1. LuSmIn$_{2}$ [Fm-3m, cubic]: PBE+U (remark: not the ground state) density of states within about 0.2 eV of the Fermi level 2.334 states/eV per atom, mean Fermi velocity 1.626 10⁵ m/s, spin polarisation near the Fermi level 74.16 %, largest spin moment on one atom 5.499 μB
2. antifluorite Rb$_{2}$O: PBEsol (remark: without LO-TO splitting) highest zone-center phonon 176 cm-1